Computed values

With optB88-vdW, we obtain for TiNb2Ru4Al in R-3m (+2% biaxial strain in the (0001) plane) a theoretical energy gap of 0.00 eV.

With LDA, we obtain for orthorhombic Rb₂Li₂ZrSe₄ in C222, no. 21 (on the lattice of Rb2Li2ZrTe4) a theoretical smallest direct gap of 2.426 eV.